formula & symmetry & system & theory & remark & result \\
\hline
tetragonal FeNi$_{4}$ & I4/m & - & PBE & - & density of states within about 0.4 eV of the Fermi level 1.163 states/eV per atom; spin polarisation near the Fermi level -61.66 %; largest spin moment on one atom 2.797 μB \\
tetragonal PbZnO$_{2}$ & P4mm & two-dimensional structure, thickness 1 layer & r2SCAN+rVV10 & - & hole mass (harmonic mean over directions) 0.550 m_e \\
orthorhombic TaNbO$_{5}$ & Amm2 & - & r2SCAN & - & volume 13.8 Å³/atom \\
trigonal ZnHgSTe(11$\bar{2}$0) & P3m1 & 8.6 Å thick film & PBE+D3 & - & ionization potential 5.56 eV \\
N-melilite (Y$_{2}$Si$_{3}$N$_{4}$O$_{3}$) & - & (100) surface plane, 11.5 Å thick film & WC & - & electron affinity 2.86 eV \\
Sr2Cu3NiAs4 & C222 & - & SevenNet-l3i5 (machine-learned potential) & - & highest zone-centre vibration of the computed cell 175.0 cm⁻¹; energy of mixing from SrNi2As2 and SrCu2As2 in the I4/mmm structure 9.545 meV/atom \\
trigonal CaCd$_{2}$As$_{2}$(11$\bar{2}$0) & P$\bar{3}$m1 & 4.4 Å thick film & HSE06 & - & electron affinity 3.31 eV \\
monoclinic SnSi$_{3}$CGe$_{3}$(010) & Cm & 7.7 Å thick film & PBEsol & doubtful: the gap is so narrow that the bands may be crossed or inverted & calculated band gap 0.02 eV \\
tetragonal Rb$_{5}$Ca$_{2}$As$_{3}$ & I4/mmm & - & PBE & - & bulk modulus 18 GPa \\
monoclinic HfSSe & P2$_{1}$/m & - & HSE06@PBE & - & calculated widest gap near the Fermi level 1.520 eV; calculated gap between filled and empty levels 1.520 eV \\
monoclinic Ga$_{3}$AlN$_{4}$ & Cm & - & GFN1-xTB (tight binding) & - & volume 12.8 Å³/atom \\
MgSnN2 & P-6m2 & - & SevenNet-0 (machine-learned potential) & - & formation energy -0.26 eV/atom \\
monoclinic YAl$_{2}$Sc$_{4}$N$_{7}$ & C2/m & - & PBE & - & electron effective mass 0.30 m_e \\
Hf2Zr2S4TeSe3 & - & sheet & HSEsol & - & electron affinity 5.16 eV \\
monoclinic Zn$_{5}$SSe$_{2}$Te$_{2}$ & Cm & - & LDA & doubtful: it includes the strain energy of another functional's geometry & formation energy -0.54 eV/atom \\
orthorhombic Nb$_{2}$VC$_{3}$ & Immm & - & PET-MAD-S 1.6 (machine-learned potential) & - & formation energy -0.63 eV/atom \\